When an isolated As⁰–Y⁰ atom pair (lowest state found, E(AB) − E(A) − E(B)) is calculated with scalar-relativistic LDA (remark: not checked against measurements), the pair potential V(r) at r = 0.3 Å is 8202.2 eV, the pair potential V(r) at r = 0.35 Å is 5539.1 eV, the pair potential V(r) at r = 0.4 Å is 3834.5 eV, the pair potential V(r) at r = 0.45 Å is 2741.0 eV, the pair potential V(r) at r = 0.5 Å is 2029.6 eV and the pair potential V(r) at r = 0.6 Å is 1103.8 eV.
We ran scalar-relativistic ωB97M-V on an isolated Mn⁰–Bi⁰ atom pair (lowest state found, E(AB) − E(A) − E(B)) (remark: not checked against measurements) and found that its pair potential V(r) at r = 0.8 Å is 486.5 eV and its pair potential V(r) at r = 0.9 Å is 306.5 eV.
We ran scalar-relativistic ωB97M-V on an isolated H⁰–Xe⁰ atom pair (lowest state found, E(AB) − E(A) − E(B)) (remark: not checked against measurements) and found that its pair potential V(r) at r = 0.25 Å is 720.9 eV, its pair potential V(r) at r = 0.3 Å is 486.7 eV, its pair potential V(r) at r = 0.35 Å is 339.5 eV, its pair potential V(r) at r = 0.4 Å is 245.0 eV, its pair potential V(r) at r = 0.45 Å is 182.5 eV and its pair potential V(r) at r = 0.5 Å is 139.6 eV.
When an isolated Ag⁰–In⁰ atom pair (lowest state found, E(AB) − E(A) − E(B)) is calculated with scalar-relativistic Hartree-Fock (remark: not checked against measurements), the pair potential V(r) at r = 2.4 Å is 0.139 eV.
When an isolated Mg⁰–Tc⁰ atom pair (lowest state found, E(AB) − E(A) − E(B)) is calculated with scalar-relativistic PBE0 (remark: not checked against measurements), the pair potential V(r) at r = 0.2 Å is 9573.6 eV, the pair potential V(r) at r = 0.25 Å is 5882.8 eV, the pair potential V(r) at r = 0.3 Å is 3833.0 eV, the pair potential V(r) at r = 0.35 Å is 2637.2 eV, the pair potential V(r) at r = 0.4 Å is 1895.2 eV and the pair potential V(r) at r = 0.45 Å is 1389.0 eV.
When an isolated Ga⁰–Sb⁰ atom pair (lowest state found, E(AB) − E(A) − E(B)) is calculated with scalar-relativistic PBE0 (remark: not checked against measurements), the pair potential V(r) at r = 0.7 Å is 750.6 eV, the pair potential V(r) at r = 0.8 Å is 459.9 eV, the pair potential V(r) at r = 0.9 Å is 280.3 eV, the pair potential V(r) at r = 1 Å is 171.3 eV, the pair potential V(r) at r = 1.1 Å is 106.3 eV and the pair potential V(r) at r = 1.2 Å is 67.23 eV.
When an isolated Be⁰–Os⁰ atom pair (lowest state found, E(AB) − E(A) − E(B)) is calculated with scalar-relativistic Hartree-Fock (remark: not checked against measurements), the pair potential V(r) at r = 0.15 Å is 8885.2 eV, the pair potential V(r) at r = 0.2 Å is 4893.2 eV, the pair potential V(r) at r = 0.25 Å is 2980.4 eV, the pair potential V(r) at r = 0.3 Å is 1951.8 eV, the pair potential V(r) at r = 0.35 Å is 1332.2 eV and the pair potential V(r) at r = 0.4 Å is 931.7 eV.
When an isolated Zn⁰–Bi⁰ atom pair (lowest state found, E(AB) − E(A) − E(B)) is calculated with scalar-relativistic CCSD(T) (remark: not checked against measurements; lacks spin-orbit coupling, which matters here), the pair potential V(r) at r = 1.8 Å is 6.291 eV, the pair potential V(r) at r = 2 Å is 2.574 eV, the pair potential V(r) at r = 2.2 Å is 1.048 eV, the pair potential V(r) at r = 2.4 Å is 0.475 eV, the pair potential V(r) at r = 2.6 Å is 0.104 eV and the pair potential V(r) at r = 2.8 Å is -0.023 eV.